| compound | case | functional | remark | result |
|---|---|---|---|---|
| low-density a-InGaZnO4 (ρ = 5.24 g/cm³) | O atom (bonded to 2 In, 1 Ga and 1 Zn; 3.86 Å from the defect) at interstitial H (charge +1; as a hydroxyl; nearest metals Ga at 2.4 Å, Zn at 2.4 Å, In at 3.1 Å, Ga at 3.3 Å and Ga at 3.3 Å) | LAK on r2SCAN geometries | such values missed their lab check; a learned potential made the glass; the sign means little, as η is near 1 | NQCC C_Q for ¹⁷O -2.13 MHz |
| amorphous In-Ga-Zn oxide (In:Ga:Zn = 3:1:2) | O atom (bonded to 2 In and 1 Zn; 2.79 Å from the defect) at an O vacancy holding one H (charge +1; as H on metal; the missing O was bonded to 1 In and 3 Zn; nearest metals Zn at 2.0 Å, In at 2.1 Å, Zn at 2.4 Å, Zn at 2.5 Å and Zn at 3.4 Å) | r2SCAN | such values missed their lab check; a learned potential made the glass | NQCC C_Q for ¹⁷O 4.61 MHz; asymmetry η_Q of the quadrupole coupling tensor 0.47 |
| amorphous In-Ga-Zn oxide (In:Ga:Zn = 2:1:1) | O atom (bonded to 1 In, 2 Ga and 1 Zn; to 1 In and 2 Ga without the defect; 3.40 Å from the defect) at an O vacancy (charge +2; the missing O was bonded to 2 Ga and 1 Zn; nearest metals Zn at 2.0 Å, Ga at 2.2 Å, Ga at 2.3 Å, Ga at 2.5 Å and Ga at 3.3 Å) | LAK on r2SCAN geometries | such values missed their lab check; a learned potential made the glass | NQCC C_Q for ¹⁷O 3.26 MHz |
| amorphous InGaO_x (In/Ga = 3/1) | O atom (bonded to 3 In and 1 Ga at 2.09 to 2.24 Å), defect-free, melt-quenched sample 3 | HSE06 on r2SCAN geometries | such values missed their lab check; a learned potential made the glass; the sign means little, as η is near 1 | NQCC C_Q for ¹⁷O -1.78 MHz |
| amorphous 1:1:2 indium-gallium-zinc oxide | O atom (bonded to 1 In and 2 Zn; 2.61 Å from the defect) at an O vacancy holding two H (charge 0; as two H on metals; the missing O was bonded to 2 In and 2 Zn; nearest metals Zn at 2.1 Å, Zn at 2.2 Å, In at 2.2 Å, In at 2.5 Å and Zn at 3.5 Å) | HSE06 on r2SCAN geometries | such values missed their lab check; a learned potential made the glass | NQCC C_Q for ¹⁷O 4.00 MHz |
| amorphous 5:1:3 indium-gallium-zinc oxide | O atom (bonded to 1 In and 2 Ga; to 1 In, 2 Ga and 1 Zn without the defect; 2.67 Å from the defect) at an O vacancy (charge +2; the missing O was bonded to 3 In and 1 Zn; nearest metals In at 2.3 Å, In at 2.3 Å, Zn at 2.6 Å, In at 2.6 Å and In at 3.7 Å) | r2SCAN | such values missed their lab check; a learned potential made the glass | NQCC C_Q for ¹⁷O 4.51 MHz; asymmetry η_Q of the quadrupole coupling tensor 0.37 |